wurtzite GaN (space group P63mc), Mn on Ga's site next to interstitial H, charge +1, spin 2, about Cs symmetry, nucleus: Mn with 4 N at 1.89 to 2.43 Å, 1 H at 1.94 Å and 2 Ga at 2.72 Å, part of the defect and with the most spin
functional: HSE06 hybrid DFT
remark: transition-metal guests' couplings missed their lab check; the orbital term is left out, and may be large
⁵⁵Mn Fermi contact parameter: 25.2 MHz
axial hyperfine constant b(⁵⁵Mn) (A∥ = A_iso + 2b): 21.1 MHz